Calculated properties

Crystal; System; Functional; Remark; Result
α-cristobalite SiO₂(101) with 4.9 Q³ silanols/nm²; "Cl atom (in Cl3H2HfO3Si; bonded to Hf; one of 3 alike) of the adsorbed product of the step Si-O-H* + HfCl4 → Si-O-HfCl3* + HCl (earlier: SiCl4 binds at O-H and loses Cl as HCl, then H2O replaces the grafted group's Cl with OH, releasing HCl (three times)), coverage 0.61 per nm²"; PBEsol ΔSCF on r²SCAN+rVV10 geometries; "not checked against measurements; the product may have lower forms"; Cl 2p3/2 core-level shift with respect to Hf-bound Cl in gaseous HfCl₄ -1.59 eV
(2×1)-reconstructed Si(100) surface with each dimer atom capped by one F; "Cl atom (in Cl3Hf; bonded to Hf; one of 3 alike) of reacted HfCl4 (split into Cl3FHf (with F from the slab, on F) and Cl (on Si)), coverage 0.85 per nm²"; r²SCAN ΔSCF on r²SCAN+rVV10 geometries; "not checked against measurements; other products may be lower"; "Cl 2p3/2 core-level shift with respect to Hf-bound Cl in gaseous HfCl₄ -1.30 eV; initial-state part of BE(Cl 2p3/2) − BE(2p3/2 of Hf-bonded Cl in HfCl₄ gas) -0.21 eV; final-state relaxation contribution to the Cl 2p3/2 chemical shift from chlorine bonded to hafnium in the free HfCl₄ molecule -1.09 eV"
bare Mo(110) surface; Cl atom (bonded to Mo, and to 3 Mo of the surface) of intact adsorbed MoO2Cl2, coverage 0.89 per nm²; PBEsol ΔSCF on r²SCAN+rVV10 geometries; "not checked against measurements; partly dissociated, with a bond stretched by over 18%; at best metastable, as a reacted form is lower"; Cl 2p3/2 core-level shift (CLS) from Cl bound to Mo in gas-phase MoO₂Cl₂ after conversion to the vacuum scale by adding the adsorbate-free surface's work function -2.27 eV
bare RuAl(110); "Cl atom (in Cl4W; bonded to W, and to Ru of the surface) of reacted WCl6 (split into Cl4W (on Al and Ru) and 2 × Cl (on Al and Ru)), coverage 1.00 per nm²"; PBEsol ΔSCF on r²SCAN+rVV10 geometries; "not checked against measurements; other products may be lower"; Cl 2p3/2 core-level shift (CLS) from Cl bound to W in gas-phase WCl₆ after conversion to the vacuum scale by adding the adsorbate-free surface's work function -2.04 eV
bare Cu(111) surface; Cl atom (bonded to B, and to Cu of the surface) of intact adsorbed BCl2, coverage 1.14 per nm²; RPBE ΔSCF on r²SCAN+rVV10 geometries; not checked against measurements; Cl 2p3/2 core-level shift (CLS) from Cl bound to H in gas-phase HCl after conversion to the vacuum scale by adding the adsorbate-free surface's work function -3.68 eV
bare NiSi(010), in the setting Pnma, whose b is the shortest axis; "Cl atom (bonded to Ta, and to Ni of the surface; Cl-Ta 2.39 Å, Cl-surface Ni 2.26 Å) of intact adsorbed TaCl5, coverage 0.89 per nm²"; r²SCAN ΔSCF on r²SCAN+rVV10 geometries; "not checked against measurements; the thin slab distorts; the surface is metastable, as it has a lower form; at best metastable, as a reacted form is lower"; "ΔEB(Cl 2p3/2) vs. TaCl₅(g) (Cl bound to Ta, 2.27 Å from its heavy neighbor) after adding the work function Φ of the adsorbate-free surface -2.40 eV; initial-state part of the Cl 2p3/2 shift (relative to Cl bonded to Ta in gaseous TaCl5, 2.27 Å from its heavy neighbour, after adding the adsorbate-free surface's work function) -0.09 eV; final-state (screening) part of the Cl 2p3/2 shift (relative to Cl bonded to Ta in gaseous TaCl5, 2.27 Å from its heavy neighbour, after adding the adsorbate-free surface's work function) -2.31 eV"
amorphous Al₂O₃ surface at a coverage of 7.2 F atoms per nm²; "Cl atom (bonded to H, and to Al of the surface; donating an H bond to F) of intact adsorbed HCl, coverage 0.90 per nm²"; PBEsol ΔSCF on r²SCAN+rVV10 geometries; "not checked against measurements; one small patch, and a learned potential made the glass; the surface is metastable, as it has a lower form; a bond of the surface opens"; Cl 2p3/2 core-level shift with respect to H-bound Cl in gaseous HCl -0.38 eV
amorphous HfO2 with 6.7 OH per nm²; "Cl atom (bonded to Zr; accepting 2 H bonds from O) of intact adsorbed ZrCl4, coverage 0.84 per nm²"; PBEsol ΔSCF on r²SCAN+rVV10 geometries; "not checked against measurements; one small patch, and a learned potential made the glass; a bond of the surface opens"; Cl 2p3/2 core-level shift with respect to Zr-bound Cl in gaseous ZrCl₄ -2.55 eV
TiN(111), with a full layer of O in the places of the next N, and H on one O in three; "Cl atom (bonded to Mo, and to Ti of the surface; Cl-Mo 2.37 Å, Cl-surface Ti 2.55 Å) of intact adsorbed MoOCl4, coverage 1.08 per nm²"; r²SCAN ΔSCF on r²SCAN+rVV10 geometries; "not checked against measurements; an idealized termination; a bond of the surface opens"; "Cl 2p3/2 core-level shift (CLS) from Cl bound to Mo in gas-phase MoOCl₄ after conversion to the vacuum scale by adding the adsorbate-free surface's work function -3.37 eV; Cl 2p3/2 XPS shift due to initial-state effects, relative to Mo-bound Cl in MoOCl₄ vapor, after adding the work function of the surface without adsorbate -1.74 eV; Cl 2p3/2 core-level shift minus its initial-state part, both relative to Cl bonded to Mo in gas-phase MoOCl₄ and with the adsorbate-free surface work function added -1.63 eV"
bare AlN(10-10); Cl atom (bonded to Al of the surface) of reacted MoO2Cl2 (split into ClMoO2 (on Al and N) and Cl (on Al)), coverage 1.08 per nm²; r²SCAN ΔSCF on r²SCAN+rVV10 geometries; "not checked against measurements; other products may be lower"; "Cl 2p3/2 core-level shift with respect to Mo-bound Cl in gaseous MoO₂Cl₂ -3.75 eV; initial-state part of BE(Cl 2p3/2) − BE(2p3/2 of Mo-bonded Cl in MoO₂Cl₂ gas) -2.84 eV; final-state relaxation contribution to the Cl 2p3/2 chemical shift from chlorine bonded to molybdenum in the free MoO₂Cl₂ molecule -0.91 eV"
bare Ir(111) surface; Cl atom (bonded to 3 Ir of the surface) of the adsorbed product of the step BCl3 → BCl2* + Cl*, coverage 0.98 per nm²; PBEsol ΔSCF on r²SCAN+rVV10 geometries; "not checked against measurements; the product may have lower forms"; Cl 2p3/2 core-level shift (CLS) from Cl bound to B in gas-phase BCl₃ after conversion to the vacuum scale by adding the adsorbate-free surface's work function -2.34 eV
TiSi₂(001) (Strukturbericht C54, clean surface); "Cl atom (in AlCl3; bonded to Al, and to Ti of the surface; one of 3 alike) of reacted AlCl3 (inserted into a surface bond), coverage 0.64 per nm²"; r²SCAN ΔSCF on r²SCAN+rVV10 geometries; "not checked against measurements; the thin slab distorts; the surface is metastable, as it has a lower form; other products may be lower"; "Cl 2p3/2 core-level shift (CLS) from Cl bound to Al in gas-phase AlCl₃ after conversion to the vacuum scale by adding the adsorbate-free surface's work function -3.33 eV; Cl 2p3/2 XPS shift due to initial-state effects, relative to Al-bound Cl in AlCl₃ vapor, after adding the work function of the surface without adsorbate -0.56 eV; Cl 2p3/2 core-level shift minus its initial-state part, both relative to Cl bonded to Al in gas-phase AlCl₃ and with the adsorbate-free surface work function added -2.77 eV"
bare β-Si3N4(0001); Cl atom (bonded to Si of the surface) of the adsorbed product of the step HfCl4 → HfCl3* + Cl*, coverage 0.67 per nm²; PBEsol ΔSCF on r²SCAN+rVV10 geometries; "not checked against measurements; the surface is metastable, as it has a lower form; the product may have lower forms"; Cl 2p3/2 core-level shift with respect to Hf-bound Cl in gaseous HfCl₄ -1.79 eV
bare Rh(111); "Cl atom (in BCl2; bonded to B, and to Rh of the surface; one of 2 alike) of reacted BCl3 (split into BCl2 (on Rh) and Cl (on Rh)), coverage 1.01 per nm²"; PBEsol ΔSCF on r²SCAN+rVV10 geometries; "not checked against measurements; other products may be lower"; Cl 2p3/2 core-level shift (CLS) from Cl bound to B in gas-phase BCl₃ after conversion to the vacuum scale by adding the adsorbate-free surface's work function -2.73 eV
bare Ru(0001) surface; "Cl atom (bonded to W, and to 2 Ru of the surface; one of 2 alike) of intact adsorbed WCl5, coverage 0.99 per nm²"; r²SCAN ΔSCF on r²SCAN+rVV10 geometries; "not checked against measurements; at best metastable, as a reacted form is lower"; "Cl 2p3/2 core-level shift (CLS) from Cl bound to H in gas-phase HCl after conversion to the vacuum scale by adding the adsorbate-free surface's work function -3.42 eV; Cl 2p3/2 XPS shift due to initial-state effects, relative to H-bound Cl in HCl vapor, after adding the work function of the surface without adsorbate 1.05 eV; Cl 2p3/2 core-level shift minus its initial-state part, both relative to Cl bonded to H in gas-phase HCl and with the adsorbate-free surface work function added -4.47 eV"
bare anatase TiO2(101); Cl atom (bonded to Ti of the surface) of the adsorbed product of the step MoO2Cl2 → MoO2Cl* + Cl*, coverage 0.86 per nm²; r²SCAN ΔSCF on r²SCAN+rVV10 geometries; "not checked against measurements; the product may have lower forms"; "Cl 2p3/2 core-level shift with respect to Mo-bound Cl in gaseous MoO₂Cl₂ -3.39 eV; initial-state part of BE(Cl 2p3/2) − BE(2p3/2 of Mo-bonded Cl in MoO₂Cl₂ gas) -1.78 eV; final-state relaxation contribution to the Cl 2p3/2 chemical shift from chlorine bonded to molybdenum in the free MoO₂Cl₂ molecule -1.61 eV"
bare Co(0001) surface; "Cl atom (bonded to 3 Co of the surface; one of 2 alike) of reacted Cl2 (split into 2 × Cl (on Co)), coverage 1.19 per nm²"; RPBE ΔSCF on r²SCAN+rVV10 geometries; "not checked against measurements; other products may be lower"; ΔBE(Cl 2p3/2) relative to Cl-bonded Cl in Cl₂ gas, after adding the adsorbate-free surface work function Φ -4.34 eV
clean surface of InGaZnO₄ in the amorphous phase; Cl atom (bonded to Ta, and to Zn of the surface) of intact adsorbed TaCl5, coverage 0.86 per nm²; PBEsol ΔSCF on r²SCAN+rVV10 geometries; "not checked against measurements; one small patch, and a learned potential made the glass; partly dissociated, with a bond stretched by over 18%; a bond of the surface opens"; ΔEb(Cl 2p3/2) relative to the Ta-bound Cl site in an isolated TaCl₅ molecule (2.27 Å from its non-H neighbor) -1.28 eV
clean NiAl(110); "Cl atom (in Cl3Si; bonded to Si, and to Al of the surface) of reacted SiCl4 (split into Cl3Si (on Al and Ni) and Cl (on Al and Ni)), coverage 1.08 per nm²"; r²SCAN ΔSCF on r²SCAN+rVV10 geometries; "not checked against measurements; other products may be lower"; "Cl 2p3/2 core-level shift (CLS) from Cl bound to Si in gas-phase SiCl₄ after conversion to the vacuum scale by adding the adsorbate-free surface's work function -2.69 eV; Cl 2p3/2 XPS shift due to initial-state effects, relative to Si-bound Cl in SiCl₄ vapor, after adding the work function of the surface without adsorbate 0.02 eV; Cl 2p3/2 core-level shift minus its initial-state part, both relative to Cl bonded to Si in gas-phase SiCl₄ and with the adsorbate-free surface work function added -2.71 eV"